Simulation summary

[r²SCAN+rVV10] HgCdS2 in Pna21, (100) surface, ending in HgCdS2 over HgCdS2, from the bulk band edges: VBM depth below vacuum = 6.00 eV
[HSE] Sr2Sc2(B2O5)(BO3)2 in P-1, triclinic, (01-1)-oriented surface, terminated by Sr over O, from the bulk band edges: VBM depth below vacuum = 6.39 eV
[r²SCAN] BaTeF6 in Fdd2, orthorhombic, (110)-oriented surface, terminated by 2 F (out of 3 F) over half a layer of F, half a layer of Te, BaF, F, F, half a layer of F, F (out of 3 F) and 2 F, from the bulk band edges: VBM depth below vacuum = 8.81 eV
[r²SCAN] Ge2TeS in P21/m, (001) surface, ending in S over Ge, from the bulk band edges: VBM depth below vacuum = 4.81 eV
[r²SCAN] ZnS in P3m1, trigonal, (10-10)-oriented surface, terminated by Zn2S2 over Zn3S3, from the bulk band edges: VBM depth below vacuum = 6.51 eV [measured: ZnS (phase not stated): ionisation energy = 7.5 eV (photothreshold)]
[HSE] Sr2YSbO6 in R-3, rhombohedral, (01-12)-oriented surface, terminated by 2 O over YSb, from the bulk band edges: VBM depth below vacuum = 6.36 eV
[r²SCAN+rVV10] VO3 in C2/m, monoclinic, (001)-oriented surface, terminated by O over O, from the bulk band edges: VBM depth below vacuum = 7.51 eV
[r²SCAN] PdZrF6 in R-3, rhombohedral, (01-12)-oriented surface, terminated by F over 2 F, from the bulk band edges: VBM depth below vacuum = 8.40 eV
[r²SCAN+rVV10] MgCd4Te5 in R3m, rhombohedral, (11-20)-oriented surface, terminated by MgCd4Te5 over MgCd4Te5, from the bulk band edges: VBM depth below vacuum = 5.59 eV
[r²SCAN] witherite (BaCO3) in Pnma, (001) surface, ending in Ba over O, from the bulk band edges: VBM depth below vacuum = 4.62 eV
[HSE] Ge3O4 in Pbam, orthorhombic, (010)-oriented surface, terminated by Ge over O and O, from the bulk band edges: VBM depth below vacuum = 5.50 eV
[HSE] YAl7N8 in Cm, monoclinic, (001)-oriented surface, terminated by YAlN2 over Al2N2, from the bulk band edges: VBM depth below vacuum = 3.85 eV